Simulation summary

When an O atom (neighbours Ga at 1.84 Å (which has 3 O), Zn at 1.94 Å (4 O), Zn at 1.95 Å (4 O), Zn at 2.36 Å (5 O); 3.33 Å from the defect) at an O vacancy (charge 0; the missing O was bonded to 2 Ga and 3 Zn; nearest metals Zn at 1.7 Å, Ga at 1.7 Å, Ga at 2.3 Å, Zn at 2.4 Å and Zn at 2.5 Å) in low-density a-InGaZnO4 model with ρ = 5.53 g·cm⁻³ is calculated with r²SCAN (remark: not checked against measurements; a learned potential made the glass; with the core hole its sign may differ), the initial-state O 1s binding energy relative to the average for oxygen in the defect-free film is -0.30 eV and the O 1s binding energy shift without final-state effects, relative to the same atom in the absence of the defect is -1.10 eV.

We ran r²SCAN on an O atom (bonded to 3 Ga; 2.70 Å from the defect) at interstitial H (charge +1; as a hydroxyl; nearest metals Ga at 2.5 Å, Zn at 2.7 Å, In at 2.8 Å, Ga at 3.4 Å and Ga at 3.4 Å) in a-In–Ga–Zn–O with cation ratio In:Ga:Zn = 1:3:2 (remark: not checked against measurements; a learned potential made the glass; without the cell's charged background, about 0.2 eV higher per unit of positive charge; with the core hole its sign may differ) and found that its initial-state O 1s binding energy relative to the average for oxygen in the defect-free film is 0.67 eV and its O 1s binding energy shift without final-state effects, relative to the same atom in the absence of the defect is -0.07 eV.

We ran r²SCAN on an O atom (bonded to 3 In and 1 Ga; 3.94 Å from the defect) (the lower in shift of 2 such) at an O vacancy holding two H (charge +2; as one H on metal and a hydroxyl; the missing O was bonded to 4 In; nearest metals In at 2.1 Å, In at 2.3 Å, In at 2.6 Å, In at 2.6 Å and In at 3.3 Å) in amorphous In-Ga-Zn oxide (In:Ga:Zn = 4:2:3) (remark: not checked against measurements; a learned potential made the glass; without the cell's charged background, about 0.2 eV higher per unit of positive charge; with the core hole its sign may differ) and found that its initial-state O 1s binding energy relative to the average for oxygen in the defect-free film is 0.38 eV and its O 1s binding energy shift without final-state effects, relative to the same atom in the absence of the defect is 0.15 eV.

When an O atom (bonded to 2 In and 2 Zn; 3.00 Å from the defect) at an O vacancy (charge +2; the missing O was bonded to 2 In and 2 Zn; nearest metals Zn at 2.1 Å, In at 2.1 Å, In at 2.5 Å, Zn at 2.7 Å and Zn at 3.3 Å) in a-In–Ga–Zn–O with cation ratio In:Ga:Zn = 1:1:2 is calculated with r²SCAN (remark: not checked against measurements; a learned potential made the glass; without the cell's charged background, about 0.2 eV higher per unit of positive charge; with the core hole its sign may differ), the initial-state O 1s binding energy relative to the average for oxygen in the defect-free film is 0.42 eV and the O 1s binding energy shift without final-state effects, relative to the same atom in the absence of the defect is 0.23 eV.